Simulation summary

r²SCAN predicts that a-SiO₂/(Ba,Ge)O_x/a-HfO₂ (Ba:Ge = 75:25 in the interlayer) (remark: a learned potential made the glass) has an additional thickness of 3.01 Å and a formation energy per cation from the crystalline oxide of -1.24 eV.